Within rev-vdW-DF2, SiH3N(CH3)2 adsorbed on the Cl-precovered (6.9 nm⁻²), Ni/Si-terminated NiSi(111) surface (slab area 1.16 × 10⁻¹⁴ cm² per cell) is found to have a shortest H–Ni bond length between adsorbate and surface of 1.64 Å, a r_max(C–N), adsorbate-internal bonds of 1.46 Å, a N–Si bond length in the adsorbate of 1.71 Å and a r_max(Si–H), adsorbate-internal bonds of 1.59 Å.